Computed values

## orthorhombic Al5As3Se3 (Pmm2, no. 25)
SevenNet-l3i5 (machine-learned potential) results
shear modulus (Hill average): 21.82 GPa
Young's modulus (Hill average): 56.02 GPa
Poisson's ratio (Hill average): 0.283
longitudinal speed of sound in a polycrystal: 4.457 km/s
transverse speed of sound in a polycrystal: 2.450 km/s
elastic Debye temperature: 278.9 K

## orthorhombic Li2S4SiZn (Pmn2_1, no. 31)
GGA-PBEsol results
shear modulus (Hill average): 19.44 GPa
Young's modulus (Hill average): 51.32 GPa
Poisson's ratio (Hill average): 0.320
longitudinal speed of sound in a polycrystal: 5.337 km/s
transverse speed of sound in a polycrystal: 2.747 km/s

## monoclinic Cd3S3Te2Zn2 (C2, no. 5)
Stillinger-Weber (force field) results
shear modulus (Hill average): 29.80 GPa
Young's modulus (Hill average): 77.08 GPa
highest zone-centre vibration of the computed cell: 425.8 cm⁻¹
energy of mixing from Zn5S3Te2 and Cd5S3Te2 in the C2 structure: 19.09 meV/atom
Poisson's ratio (Hill average): 0.293
longitudinal speed of sound in a polycrystal: 4.410 km/s

## tetragonal BaGaSr2 (P4/mmm, no. 123)
MACE-MPA-0 (machine-learned potential) results
shear modulus (Hill average): 11.56 GPa
Young's modulus (Hill average): 28.93 GPa
elastic constant C11: 43.81 GPa
elastic constant C12: 7.41 GPa
elastic constant C13: 12.54 GPa
elastic constant C33: 25.27 GPa